Formula, Symmetry, Case, Method, Result
ScGe2BiTe5, P3m1, "biaxial ε∥ = -3%, (0001) plane", r2SCAN+rVV10, direction-averaged hole mass mh (harmonic mean) 0.206 m₀; ΔE vs. the undeformed cell 15.87 meV atom⁻¹; average of the two in-plane principal stresses (tension taken as positive) -2.907 GPa
Zr2RuGe2 (zirconium ruthenium germanide), P4/mbm, uniaxially strained by +0.5% along [110], HSE06, density of states within about 0.2 eV of the Fermi energy 0.237 states/eV per atom; ΔE vs. the undeformed cell 0.376 meV atom⁻¹; uniaxial stress (tension positive) 1.406 GPa